Computed values

DFT-r2SCAN predicts that a (10-10)-oriented surface of Ag2 S6 Te1 V3 (P-62m, No. 189) (slab thickness = 9.4 Å) has a mean nearest-neighbour distance of 2.360 Å, a film thickness (nucleus to nucleus) of 8.237 Å and a shortest nearest-neighbor distance of 2.177 Å.
DFT-HSE06 gives the (010) surface of Mg2Ta2O7 (P-1) (5.1 Å film) a mean nearest-neighbour distance of 1.895 Å, a film thickness (nucleus to nucleus) of 4.080 Å and a shortest nearest-neighbor distance of 1.826 Å.